Calculated properties

Boltzmann equation in r2SCAN predicts that RbCuHfS3 (Cmcm) (temperature: 300) has a directionally averaged lattice thermal conductivity κL at 300 K from the r2SCAN phonon BTE of 2.77 W/m-K, a smallest principal value of the lattice thermal conductivity tensor at 300 K from the Boltzmann transport equation with r²SCAN of 0.86 W/m-K, an anisotropy factor κ_lat(max)/κ_lat(min) at T = 300 K from the BTE with the r2SCAN meta-GGA of 4.88, a ⟨Γ/ω⟩ (phonon BTE, r2SCAN, 300 K) of 2.40 % and a fraction of the phonon thermal conductivity carried by interband tunneling at 300 K (r2SCAN BTE) of 6.00 %.